Computed values

β-silicon nitride, Se substituting for N (Se_{N}), site: N 2c (3-fold axis), charge state: -1, 1E20 defects/cc, w/o free-carrier scattering by HSE06 (partly with r2SCAN force constants) + T-matrix and Boltzmann transport (remark: the same calculation in r2SCAN missed its lab check on dopants that give free carriers; this method makes the pure crystal's conductivity far too high) → mean phonon-defect scattering rate from the mass change alone (2 THz) 0.84 ns⁻¹, mean phonon-defect scattering rate from the mass change alone (3 THz) 7.3 ns⁻¹, mean phonon-defect scattering rate from the mass change alone (4 THz) 29 ns⁻¹, mean phonon-defect scattering rate from the mass change alone (6 THz) 130 ns⁻¹, mean phonon-defect scattering rate from the mass change alone (8 THz) 73 ns⁻¹, mean phonon-defect scattering rate from the mass change alone (12 THz) 48 ns⁻¹
wurtzite ZnO (P63mc), V on Zn's site, charge +1, 2 unpaired electrons, no free-carrier scattering, 1e20 defects/cm³ by r2SCAN + T-matrix and Boltzmann transport (remark: this method missed its lab check on dopants that give free carriers; leaves out scattering by the defect's spin or reorientation) → mean phonon-defect scattering rate from the mass change alone (1.5 THz) 0.045 ns⁻¹, mean phonon-defect scattering rate from the mass change alone (2 THz) 0.16 ns⁻¹, mean phonon-defect scattering rate from the mass change alone (3 THz) 2.1 ns⁻¹, mean phonon-defect scattering rate from the mass change alone (4 THz) 4.2 ns⁻¹
rhombohedral indium gallium zinc oxide (R3m), Er substituting for Ga (Er_{Ga}), ordered structure, neutral charge state, defect concentration 1×10²⁰ cm⁻³ by r2SCAN + T-matrix and Boltzmann transport (remark: this method missed its lab check; the real, disordered material conducts heat much less well) → mean phonon-defect scattering rate from the mass change alone (1.5 THz) 1.4 ns⁻¹
diamond-cubic Ge (Fd-3m), Cr on Ge's site, neutral, 2 unpaired electrons, 1e20 defects/cm³ by r2SCAN + T-matrix and Boltzmann transport (remark: this method missed its lab check; leaves out scattering by the defect's spin or reorientation) → mean phonon-defect scattering rate from the mass change alone (0.5 THz) 0.00087 ns⁻¹, mean phonon-defect scattering rate from the mass change alone (1 THz) 0.015 ns⁻¹, mean phonon-defect scattering rate from the mass change alone (1.5 THz) 0.10 ns⁻¹, mean phonon-defect scattering rate from the mass change alone (2 THz) 0.73 ns⁻¹, mean phonon-defect scattering rate from the mass change alone (3 THz) 3.2 ns⁻¹, mean phonon-defect scattering rate from the mass change alone (4 THz) 2.0 ns⁻¹
zinc-blende aluminum phosphide, B substituting for P (B_{P}), neutral charge state, spin moment 2 μB, defect density 1×10²⁰ cm⁻³ by HSE06 (partly with r2SCAN force constants) + T-matrix and Boltzmann transport (remark: the same calculation in r2SCAN missed its lab check; leaves out scattering by the defect's spin or reorientation; rough, as its electronic state depends on the k-points; rough, as an atom is too loosely held to be harmonic) → mean phonon-defect scattering rate from the mass change alone (1 THz) 0.018 ns⁻¹, mean phonon-defect scattering rate from the mass change alone (1.5 THz) 0.095 ns⁻¹, mean phonon-defect scattering rate from the mass change alone (2 THz) 0.32 ns⁻¹, mean phonon-defect scattering rate from the mass change alone (3 THz) 2.0 ns⁻¹, mean phonon-defect scattering rate from the mass change alone (4 THz) 9.3 ns⁻¹, mean phonon-defect scattering rate from the mass change alone (6 THz) 29 ns⁻¹
alpha-alumina, vanadium substituting for Al, neutral charge state, spin moment 2 μB, defect density 1×10²⁰ cm⁻³ by r2SCAN + T-matrix and Boltzmann transport (remark: this method missed its lab check; leaves out scattering by the defect's spin or reorientation) → mean phonon-defect scattering rate from the mass change alone (2 THz) 0.060 ns⁻¹, mean phonon-defect scattering rate from the mass change alone (3 THz) 0.37 ns⁻¹, mean phonon-defect scattering rate from the mass change alone (4 THz) 1.5 ns⁻¹, mean phonon-defect scattering rate from the mass change alone (6 THz) 22 ns⁻¹, mean phonon-defect scattering rate from the mass change alone (8 THz) 60 ns⁻¹, mean phonon-defect scattering rate from the mass change alone (12 THz) 30 ns⁻¹
3C-silicon carbide, Mg substituting for C (Mg_{C}), charge state 0, off-center Mg resembling a vacancy-interstitial pair, defect density 1e20 cm⁻³ by HSE06 (partly with r2SCAN force constants) + T-matrix and Boltzmann transport (remark: the same calculation in r2SCAN missed its lab check; from a small supercell, whose images affect the defect strongly) → mean phonon-defect scattering rate from the mass change alone (2 THz) 0.013 ns⁻¹, mean phonon-defect scattering rate from the mass change alone (3 THz) 0.070 ns⁻¹, mean phonon-defect scattering rate from the mass change alone (4 THz) 0.25 ns⁻¹, mean phonon-defect scattering rate from the mass change alone (6 THz) 1.7 ns⁻¹, mean phonon-defect scattering rate from the mass change alone (8 THz) 9.1 ns⁻¹, mean phonon-defect scattering rate from the mass change alone (12 THz) 7.7 ns⁻¹